{"compound": "ordered Mg0.5Cd0.5O", "space_group": "I-42d", "method": "r2SCAN meta-GGA", "remark": "signs depend on the cell's orientation", "piezoelectric matrix element e14 (stress-charge form) [C/m²]": 0.80, "piezoelectric matrix element e36 (stress-charge form) [C/m²]": 0.87}
{"compound": "sinoite (disilicon dinitride oxide)", "method": "r2SCAN meta-GGA", "remark": "signs depend on the cell's orientation", "piezoelectric matrix element e15 (stress-charge form) [C/m²]": 0.17, "piezoelectric matrix element e24 (stress-charge form) [C/m²]": 0.13, "piezoelectric matrix element e31 (stress-charge form) [C/m²]": 0.23, "piezoelectric matrix element e32 (stress-charge form) [C/m²]": 0.14, "piezoelectric matrix element e33 (stress-charge form) [C/m²]": -0.33}
{"compound": "ordered BeSe0.5S0.5", "space_group": "P-4m2", "method": "r2SCAN meta-GGA", "remark": "signs depend on the cell's orientation", "piezoelectric matrix element e15 (stress-charge form) [C/m²]": -0.26, "piezoelectric matrix element e31 (stress-charge form) [C/m²]": -0.26}
{"compound": "lanthanum diphosphide", "space_group": "Cc", "method": "r2SCAN meta-GGA", "remark": "signs depend on the cell's orientation", "piezoelectric matrix element e11 (stress-charge form) [C/m²]": 0.08, "piezoelectric matrix element e12 (stress-charge form) [C/m²]": -0.11, "piezoelectric matrix element e13 (stress-charge form) [C/m²]": -0.07, "piezoelectric matrix element e15 (stress-charge form) [C/m²]": -0.07, "piezoelectric matrix element e24 (stress-charge form) [C/m²]": 0.21, "piezoelectric matrix element e26 (stress-charge form) [C/m²]": 0.02}
{"compound": "CuMgInTe3", "space_group": "Cm", "method": "r²SCAN+rVV10 and r²SCAN", "remark": "signs depend on the cell's orientation", "piezoelectric matrix element e11 (stress-charge form) [C/m²]": 0.04, "piezoelectric matrix element e12 (stress-charge form) [C/m²]": -0.06, "piezoelectric matrix element e13 (stress-charge form) [C/m²]": -0.01, "piezoelectric matrix element e15 (stress-charge form) [C/m²]": 0.00, "piezoelectric matrix element e24 (stress-charge form) [C/m²]": 0.06, "piezoelectric matrix element e26 (stress-charge form) [C/m²]": -0.05}
{"compound": "γ-gallium monoselenide", "method": "r²SCAN+rVV10 and r²SCAN", "remark": "signs depend on the cell's orientation", "piezoelectric matrix element e15 (stress-charge form) [C/m²]": 0.03, "piezoelectric matrix element e22 (stress-charge form) [C/m²]": -0.16, "piezoelectric matrix element e31 (stress-charge form) [C/m²]": 0.01, "piezoelectric matrix element e33 (stress-charge form) [C/m²]": 0.03}
{"compound": "BaAs2", "space_group": "Pc", "method": "r²SCAN+rVV10 and r²SCAN", "remark": "signs depend on the cell's orientation", "piezoelectric matrix element e11 (stress-charge form) [C/m²]": 0.03, "piezoelectric matrix element e12 (stress-charge form) [C/m²]": -0.05, "piezoelectric matrix element e13 (stress-charge form) [C/m²]": -0.02, "piezoelectric matrix element e15 (stress-charge form) [C/m²]": -0.14, "piezoelectric matrix element e24 (stress-charge form) [C/m²]": 0.04, "piezoelectric matrix element e26 (stress-charge form) [C/m²]": -0.08}
{"compound": "BaAg2GeSe3S", "space_group": "P1", "method": "r²SCAN+rVV10 and r²SCAN", "remark": "signs depend on the cell's orientation", "piezoelectric matrix element e31 (stress-charge form) [C/m²]": 0.07, "piezoelectric matrix element e32 (stress-charge form) [C/m²]": -0.12, "piezoelectric matrix element e33 (stress-charge form) [C/m²]": -0.08, "piezoelectric matrix element e34 (stress-charge form) [C/m²]": 0.00, "piezoelectric matrix element e35 (stress-charge form) [C/m²]": 0.05, "piezoelectric matrix element e36 (stress-charge form) [C/m²]": 0.02}
{"compound": "NaGe2N3", "space_group": "Cmc2_1", "method": "r2SCAN meta-GGA", "remark": "signs depend on the cell's orientation", "piezoelectric matrix element e15 (stress-charge form) [C/m²]": 0.42, "piezoelectric matrix element e24 (stress-charge form) [C/m²]": 0.04, "piezoelectric matrix element e31 (stress-charge form) [C/m²]": 0.41, "piezoelectric matrix element e32 (stress-charge form) [C/m²]": 0.14, "piezoelectric matrix element e33 (stress-charge form) [C/m²]": -0.57}
{"compound": "C3H3LiMnO6", "space_group": "P2_13", "method": "r²SCAN+U+rVV10 and HSE06", "remark": "signs depend on the cell's orientation", "piezoelectric matrix element e14 (stress-charge form) [C/m²]": 0.13}
{"compound": "β-silver mercuric iodide", "method": "r²SCAN+rVV10 and r²SCAN", "remark": "signs depend on the cell's orientation", "piezoelectric matrix element e14 (stress-charge form) [C/m²]": 0.33, "piezoelectric matrix element e15 (stress-charge form) [C/m²]": 0.04, "piezoelectric matrix element e31 (stress-charge form) [C/m²]": 0.01, "piezoelectric matrix element e36 (stress-charge form) [C/m²]": 0.31}
{"compound": "Ba2HfZrN4", "space_group": "P4mm", "method": "r2SCAN meta-GGA", "remark": "signs depend on the cell's orientation", "piezoelectric matrix element e15 (stress-charge form) [C/m²]": 0.04, "piezoelectric matrix element e31 (stress-charge form) [C/m²]": 0.07, "piezoelectric matrix element e33 (stress-charge form) [C/m²]": 0.15}
{"compound": "chalcopyrite silver aluminum ditelluride", "method": "r²SCAN+rVV10 and r²SCAN", "remark": "signs depend on the cell's orientation", "piezoelectric matrix element e14 (stress-charge form) [C/m²]": 0.13, "piezoelectric matrix element e36 (stress-charge form) [C/m²]": 0.01}
{"compound": "BaZnB2O5", "space_group": "C2", "method": "r2SCAN meta-GGA", "remark": "signs depend on the cell's orientation", "piezoelectric matrix element e14 (stress-charge form) [C/m²]": -0.08, "piezoelectric matrix element e16 (stress-charge form) [C/m²]": 0.02, "piezoelectric matrix element e21 (stress-charge form) [C/m²]": -0.07, "piezoelectric matrix element e22 (stress-charge form) [C/m²]": -0.34, "piezoelectric matrix element e23 (stress-charge form) [C/m²]": -0.01, "piezoelectric matrix element e25 (stress-charge form) [C/m²]": -0.12}
{"compound": "Nb2O2(Se2O5)(SeO3)2", "space_group": "Pc", "method": "r2SCAN meta-GGA", "remark": "signs depend on the cell's orientation", "piezoelectric matrix element e11 (stress-charge form) [C/m²]": 0.03, "piezoelectric matrix element e12 (stress-charge form) [C/m²]": -0.17, "piezoelectric matrix element e13 (stress-charge form) [C/m²]": 0.44, "piezoelectric matrix element e15 (stress-charge form) [C/m²]": 0.38, "piezoelectric matrix element e24 (stress-charge form) [C/m²]": 0.07, "piezoelectric matrix element e26 (stress-charge form) [C/m²]": 0.08}
{"compound": "ordered ZrSe1.5S0.5", "space_group": "Pmn2_1", "method": "r²SCAN+rVV10 and r²SCAN", "remark": "signs depend on the cell's orientation", "piezoelectric matrix element e15 (stress-charge form) [C/m²]": 0.08, "piezoelectric matrix element e24 (stress-charge form) [C/m²]": 0.07, "piezoelectric matrix element e31 (stress-charge form) [C/m²]": -0.01, "piezoelectric matrix element e32 (stress-charge form) [C/m²]": -0.01, "piezoelectric matrix element e33 (stress-charge form) [C/m²]": -0.06}
{"compound": "half-Heusler HoNiBi", "method": "r2SCAN meta-GGA", "remark": "signs depend on the cell's orientation", "piezoelectric matrix element e14 (stress-charge form) [C/m²]": 0.20}
{"compound": "PtSi3As2", "space_group": "P1", "method": "r2SCAN meta-GGA", "remark": "signs depend on the cell's orientation", "piezoelectric matrix element e11 (stress-charge form) [C/m²]": 0.06, "piezoelectric matrix element e12 (stress-charge form) [C/m²]": -0.06, "piezoelectric matrix element e13 (stress-charge form) [C/m²]": 0.02, "piezoelectric matrix element e14 (stress-charge form) [C/m²]": 0.00, "piezoelectric matrix element e15 (stress-charge form) [C/m²]": 0.06, "piezoelectric matrix element e16 (stress-charge form) [C/m²]": -0.19}
{"compound": "Se2O2F2", "space_group": "C2", "method": "r²SCAN+rVV10 and r²SCAN", "remark": "signs depend on the cell's orientation", "piezoelectric matrix element e34 (stress-charge form) [C/m²]": 0.29, "piezoelectric matrix element e36 (stress-charge form) [C/m²]": -0.06}
{"compound": "SnGe2Se3", "space_group": "P3m1", "method": "r²SCAN+rVV10 and r²SCAN", "remark": "signs depend on the cell's orientation", "piezoelectric matrix element e15 (stress-charge form) [C/m²]": -3.25, "piezoelectric matrix element e22 (stress-charge form) [C/m²]": -0.99, "piezoelectric matrix element e31 (stress-charge form) [C/m²]": -0.15, "piezoelectric matrix element e33 (stress-charge form) [C/m²]": -3.02}
{"compound": "defect chalcopyrite mercury gallium sulfide", "method": "r2SCAN meta-GGA", "remark": "signs depend on the cell's orientation", "piezoelectric matrix element e14 (stress-charge form) [C/m²]": 0.30, "piezoelectric matrix element e15 (stress-charge form) [C/m²]": -0.21, "piezoelectric matrix element e31 (stress-charge form) [C/m²]": -0.13, "piezoelectric matrix element e36 (stress-charge form) [C/m²]": 0.25}
{"compound": "Ba3B6O11(OH)2", "space_group": "Pc", "method": "r2SCAN meta-GGA", "remark": "signs depend on the cell's orientation", "piezoelectric matrix element e11 (stress-charge form) [C/m²]": -0.07, "piezoelectric matrix element e12 (stress-charge form) [C/m²]": -0.18, "piezoelectric matrix element e13 (stress-charge form) [C/m²]": -0.01, "piezoelectric matrix element e15 (stress-charge form) [C/m²]": 0.23, "piezoelectric matrix element e24 (stress-charge form) [C/m²]": 0.07, "piezoelectric matrix element e26 (stress-charge form) [C/m²]": 0.00}
{"compound": "MgMn4O8", "space_group": "Pc", "method": "r²SCAN+U and HSE06", "remark": "signs depend on the cell's orientation", "piezoelectric matrix element e11 (stress-charge form) [C/m²]": -0.04, "piezoelectric matrix element e12 (stress-charge form) [C/m²]": -0.22, "piezoelectric matrix element e13 (stress-charge form) [C/m²]": -0.05, "piezoelectric matrix element e15 (stress-charge form) [C/m²]": 0.13, "piezoelectric matrix element e24 (stress-charge form) [C/m²]": -0.14, "piezoelectric matrix element e26 (stress-charge form) [C/m²]": -0.02}
{"compound": "Mg2RuO4", "space_group": "P4_122", "method": "r²SCAN and PBEsol+U", "remark": "signs depend on the cell's orientation", "piezoelectric matrix element e14 (stress-charge form) [C/m²]": 0.02}